First-principles data

HZO (Pc, no. 7), yttrium–aluminum defect pair (Y_Zr–Al_Zr), polar orthorhombic phase, Hf and Zr in alternate (001) planes, charge -1, spin 1/2, about C1 symmetry, nucleus: Zr with 7 O at 2.06 to 2.25 Å, 3.6 Å from the atom with the most spin; r²SCAN on HSE06 geometries (remark: this charge is never the stable one); ⁹¹Zr quadrupole coupling constant C_Q: -16.2 MHz; integrated spin magnetization in the atom's Voronoi volume: -0.001 electrons
substrate-free HfO2 film with a thickness of 6 cation layers, cut parallel to the (111) plane of the polar Pca21 crystal, polar axis c, with 1 × (OH⁻ added on the positive face and H⁺ added on the negative face), doped with 1 Si for Hf per 45 Å² cell, dopants in the middle layers; r²SCAN+rVV10 (remark: not checked against measurements); reaction energy for Si doping from alpha-cristobalite, expelling monoclinic-phase HfO2: 2.210 eV per Si
gaseous CH2ClBr, name: bromochloromethane; binary-encounter-Bethe (BEB) theory on G0W0 levels//ωB97X-D3(BJ) (remark: not checked against measurements); σ_ion (total, electron impact, 100 eV): 9.84 Å²; σ_ion (total, electron impact, 200 eV): 7.51 Å²; σ_ion (total, electron impact, 500 eV): 4.26 Å²; σ_ion (total, electron impact, 1000 eV): 2.55 Å²
gallium antimonide, gallium on the antimony site (Ga_Sb), total spin moment of 0 μB in the 0 charge state and 1 μB in the -1 charge state; HSE (remark: the spin is unsure; depends on the cell's size); charge-state transition level (0/-) referenced to the VBM: 0.09 eV; charge-state transition level (0/-) under the CBM: 0.67 eV
non-crystalline Al2O3 with 7.2 F atoms per square nanometre, ligand transfer F* + SiBr4 → Br* + SiFBr3, which hands Br to a top Al atom (originally bonded to 2 O and 2 F), lateral cell area of 1.11 nm²; r²SCAN+rVV10 (remark: not checked against measurements; one patch of a glass that a learned potential made; the surface is metastable, as it has a lower form); adsorption energy of the reactant in the initial state, negative when bound: -0.66 eV; E_rxn, isolated reactants to isolated products: -0.30 eV; energy change from the separated reactants to the products as adsorbed, desorption not included: -0.68 eV; desorption energy of the gaseous reaction product: 0.38 eV
Mo(110) (clean), band of the symmetric C-H stretch of CH3 bonded to Si (one mode per cell) at the reacting site before the step Cl* + SiMe3* → SiMe3Cl (earlier: SiMe3Cl dissociates at its bond to Cl), lateral cell size 1.1 nm²; GGA-PBEsol (remark: such values missed their lab check in r2SCAN+rVV10); wave number (harmonic): 2933 1/cm
gaseous Y(NH2)(OiPr)2, name: amidodiisopropoxoyttrium; ωB97M-V//ωB97X-D3(BJ) (remark: not checked against measurements); vertical ionisation energy (VIE): 8.69 eV; IP_ad: 7.94 eV; vertical electron affinity: 0.05 eV; EA_adiab: 0.30 eV; anion vertical detachment energy: 0.50 eV
C (Fd-3m), N on C's site next to Sn on C's site, in its lowest form at each charge; HSE; (0/-1) charge transition level above the VBM at -1.5% hydrostatic volume change: 3.852 eV; (0/-1) charge transition level above the VBM at +1.5% hydrostatic volume change: 3.803 eV; thermodynamic transition level 0/-1 above the valence band edge for -2% biaxial strain on (001), in the most stable defect orientation: 3.446 eV; thermodynamic transition level 0/-1 above the valence band edge for +2% biaxial strain on (001), in the most stable defect orientation: 3.377 eV; CTL (0/-1) from the valence band edge at -1% strain, [110] uniaxial loading, most favourable orientation: 3.659 eV; CTL (0/-1) from the valence band edge at +1% strain, [110] uniaxial loading, most favourable orientation: 3.687 eV
Se-substitutional Ti in freestanding ML InSe; r²SCAN+rVV10 (remark: the same atoms are lower as another defect; not checked against measurements); neutral formation energy relative to hcp titanium and solid selenium: 3.86 eV
gaseous Co(CO)(NO), name: carbonyl(nitrosyl)cobalt; binary-encounter-Bethe (BEB) theory on Hartree-Fock orbitals with an ωB97M-V threshold (remark: not checked against measurements; its ionization threshold is unsure; Hartree-Fock's electronic state differs from DFT's, so it's rougher; spin-contaminated); σ_ion (total, electron impact, 8 eV): 0.0161 Å²; σ_ion (total, electron impact, 10 eV): 0.245 Å²; σ_ion (total, electron impact, 12 eV): 0.625 Å²; σ_ion (total, electron impact, 15 eV): 1.16 Å²
transition state of the gas-phase silylation MoH2Cp2 + SiHCl3 → MoH(SiCl3)Cp2 + H2, along the singlet reaction coordinate; ωB97X-D3(BJ); interatomic distance R(Mo-H) of the cleaving bond: 2.43 Å; Mayer bond order for the Mo-H bond being cleaved: 0.12; interatomic distance R(H-Si) of the cleaving bond: 2.74 Å; Mayer bond order for the H-Si bond being cleaved: 0.00; Mo···Si separation in the nascent bond: 2.44 Å; MBO of the forming Mo–Si bond: 0.94
reaction Ni(dmap)2* → Ni(CH3N(CH3)CH2C(CH3)O)(dmap)* + H* on Al/Ni-terminated NiAl(110) precovered with 12.2 Al per nm², 1.64 nm² cell, dmap: 1-dimethylamino-2-propoxide; optB88-vdW//rev-vdW-DF2 (remark: the same calculation in rev-vdW-DF2 missed its lab check on clean surfaces' barriers; only an estimate, as no saddle converged; further bonds break past the saddle); E_TS − E_IS, with the adsorbed reactant as initial state: 1.50 eV; TS energy vs. gas-phase reactant: -1.07 eV
SnF4 bulk (I4/mmm), etch reaction SnF4(s) + NH3(g) → SnF3(NH2)(g) + HF(g); HSE06-D3(BJ)//r²SCAN+rVV10 (remark: only r2SCAN+rVV10 has a lab check's verdict); overall ΔE per removed atom: 1.97 eV
Fe substituting for Mo next to O substituting for S in free-standing single-layer 2H-MoS2; HSE (remark: a hybrid suits the metal reservoir poorly; a lower bound, as the guest's own compounds aren't counted; not checked against measurements); neutral-state formation energy ΔH_f (Mo-rich limit, Fe in equilibrium with bcc Fe and O with O2 gas): 1.10 eV; neutral-state formation energy ΔH_f (S-rich limit, Fe in equilibrium with bcc Fe and O with O2 gas): -0.36 eV
α-cristobalite SiO2(101) with 4.9 F per nm², ligand transfer F* + AlH(CH3)2 → H* + AlF(CH3)2, which hands H to a top Si atom (originally bonded to 3 O and 1 F), 1.63 nm² cell; RPBE//r²SCAN+rVV10 (remark: not checked against measurements); adsorption energy of the reactant in the initial state, negative when bound: 0.09 eV; E_rxn, isolated reactants to isolated products: -0.60 eV; energy change from the separated reactants to the products as adsorbed, desorption not included: -0.13 eV; desorption energy of the gaseous reaction product: -0.47 eV
amorphous ternary oxide containing indium and gallium in a mole ratio of 1 to 5, O atom (bonded to 3 Ga at 1.83 to 1.95 Å), quenched, defect-free, sample ID 5; r²SCAN (remark: such values missed their lab check; a learned potential made the glass); ¹⁷O C_Q: 4.83 MHz; asymmetry parameter of the nuclear quadrupole interaction: 0.52